Simulation summary

compound & symmetry & functional & remark & result \\
\hline
InAlSiS4 & I222 & r2SCAN+rVV10 & - & formation energy from the elements -0.87 eV per atom \\
BaMgS4 & P4/nbm & LDA & - & 1/α at 30.4 nm (TDDFT) 139.6 nm; 1/α at 58.4 nm (TDDFT) 10.1 nm; reflectance at a wavelength of 30.4 nm from time-dependent density functional theory 0.38 %; reflectance at a wavelength of 58.4 nm from time-dependent density functional theory 11.6 %; absorption length ratio L_abs(30.4 nm)/L_abs(58.4 nm) 13.9 \\
intermetallic LiLaPd2 & Fm-3m & r2SCAN & - & formation energy from the elements -0.54 eV per atom \\
Bi2In2Te2Se3 & R-3m & r2SCAN+rVV10 & - & density 6.63 g cm⁻³; E_hull (compound itself excluded from the hull) 50 meV/atom; E_coh per atom 3.04 eV per atom \\
β-VO(PO4) & Pnma & r2SCAN & - & computed E_gap 2.03 eV \\
ordered SnTe0.5Se0.5 & Pmn21 & r2SCAN with independent particles and G0W0's gap, where absorption reaches 1 per μm & by direct transitions alone, 0.43 eV above the indirect gap & optical absorption edge taken at α = 1 μm⁻¹ 1.31 eV \\
lead rhenium oxide Pb5Re2O12 & P-1 & r2SCAN & - & electronic part of the relative permittivity (εel) 4.44 \\
TbNi2Si6 & Cmcm & r2SCAN & - & formation energy from the elements -0.44 eV per atom \\
silver calcium lanthanum sulfide AgCa2LaS4 & Cmmm & r2SCAN & - & volume per atom 23.6 Å^3/atom \\
scandium titanium aluminum boride ScTiAlB2 & Amm2 & r2SCAN & - & density 3.79 g cm⁻³; E_hull (compound itself excluded from the hull) 112 meV/atom; E_coh per atom 5.69 eV per atom; DOS(EF) 0.43 per eV per atom \\
lithium lutetium fluoride Li3LuF6 & P312 & r2SCAN+rVV10 & - & volume per atom 10.5 Å^3/atom \\
sulvanite-type Cu3VTe4 & P-43m & r2SCAN & - & electronic part of the relative permittivity (εel) 10.11; lowest optical phonon frequency ω_opt(Γ) 64 1/cm; highest zone-centre vibrational frequency including the LO shift 294 1/cm \\